| Compound | System | Theory | Remark | log10 relative uptake rate (H-terminated Si vs. SiO2, 350 °C, lower limit) | Upper bound of log₁₀ of the uptake rate on hydrogen-terminated silicon relative to SiO2 at 350 °C |
|---|---|---|---|---|---|
| Si(100)-(2×1) with H-Si-Si-H dimers versus OH-terminated amorphous SiO2 (4.1 groups/nm²) | initial uptake of tricarbonyl(trimethylenemethane)ruthenium after the inhibitor butylphosphonic acid (100 Pa; a full layer wherever it stays), precursor gas at 10 Pa | transition-state theory on rev-vdW-DF2//r²SCAN+rVV10 (no better than guessing on published processes) | this method missed its lab check on sticking probabilities; first steps on ideal surfaces, not a film's selectivity; one patch of a glass that a learned potential made; the limits are for a further step that takes 1 s or no time; the reference surface relaxed to a lower form; the slab has a lower form; this approach missed its lab check on selectivity; uptake on H-terminated Si is rough; uptake on SiO2 may be too high | 2.9 | 4.0 |